Calculated properties

1. hcp Co [P63/mmc], +1.5% shear strain between [1-100] and [0001]: EAM (force field) lowest Γ-point phonon frequency excluding acoustic modes (imaginary reported as negative) 131.1 cm-1
2. MgGa2GeN4 [I-42m]: OFR2 mh* (harmonic average over directions) 0.493 m0
3. ordered AgGaS0.5Se1.5 [C2]: r²SCAN avg. distance from Ga to its 4 NNs 2.388 Å
4. Rb2ZrCl4Br2 [I4/mmm]: r²SCAN formation energy -2.2 eV/atom
5. ordered GaAs0.5Sb0.5 [Cm], +3% uniaxial strain along [100]: PET-OMat-S (machine-learned potential) (remark: without LO-TO splitting) highest phonon wavenumber at q = 0 (without LO–TO splitting) 232 cm-1
6. K2Na2PbO4 [C2/m]: r²SCAN calculated band-gap energy 1.5 eV
7. Cs2KCoH6 [Fm-3m]: r²SCAN formation energy -0.3 eV/atom
8. BaRuNiAs2 [I-4m2]: SevenNet-0 (machine-learned potential) (remark: doubtful: it relaxed to a cell whose proportions differ from the given one's by over 8%) bulk modulus B 68 GPa
9. InGa5AlP7 [R3m]: PET-OMat-S (machine-learned potential) C44 40.04 GPa, VRH Poisson's ratio 0.246, empirically predicted hardness HV 6.772 GPa, isotropic aggregate VP 5.859 km/s, speed of sound (shear waves, polycrystal) 3.400 km/s, elastic Debye temperature θD 403.2 K
10. ordered Sc0.25In0.25Al0.5N [C2/m], +2% biaxial strain in the (001) plane, other dimensions held: HSE calculated band-gap energy 3.1 eV
11. In4NAs3 [Amm2]: GGA-PBEsol average volume per atom 25 Å³ per atom
12. rhombohedral indium monoselenide, +3% uniaxial strain along [1-100]: r²SCAN+D3(BJ) strain energy 4.791 meV per atom, σ_uniaxial (tensile > 0) 1.752 GPa
13. ordered In0.75Al0.25P0.5As0.5 [P3m1], -1.5% uniaxial strain along [1-100]: LDA average volume per atom 25 Å³ per atom
14. ordered Sc2Te2.5S0.5 [P-1]: PET-OMAD-S (machine-learned potential) formation energy -1.3 eV/atom
15. ordered AlP0.4As0.6 [I-4m2], at 1.5 GPa: r²SCAN+D4 calculated band-gap energy 1.7 eV
16. Cr3Si-type Ta3Pt: r²SCAN DOS near EF (about ±0.4 eV) 0.949 states/eV per atom, arithmetic mean of the Voigt and Reuss shear moduli 109.9 GPa, Hill Young's modulus EH 286.0 GPa, C11 464.2 GPa, C12 127.7 GPa, C44 82.08 GPa
17. In3GaAl3As7 [R3m]: r²SCAN average volume per atom 25 Å³ per atom
18. ordered Mg0.5Zn0.5Se [I-42d]: WC (remark: doubtful: it includes the strain energy of another functional's geometry) formation energy -0.9 eV/atom
19. IrSn2 [P4_2/mnm]: optB86b-vdW DOS near EF (about ±0.2 eV) 0.352 states/eV per atom, energy relative to the Fm-3m phase 101.4 meV per atom
20. Zr2Mo3Ir [R-3m], +3% shear strain between [11-20] and [1-100]: HISS calculated band-gap energy 0.0 eV
21. Ga4Bi3As [R3m]: HSEsol+SOC calculated band-gap energy 0.0 eV
22. Ba2Lu2O5 [P4/mmm]: GGA-PBEsol C13 62.95 GPa, C33 131.6 GPa, C44 40.05 GPa, VRH Poisson's ratio 0.387
23. ZrHgSe2 [R-3m]: r²SCAN average volume per atom 28 Å³ per atom
24. ordered Hg0.25Cd0.75Te [Amm2]: GGA-PBEsol lowest Γ-point phonon frequency excluding acoustic modes (imaginary reported as negative) 21.11 cm-1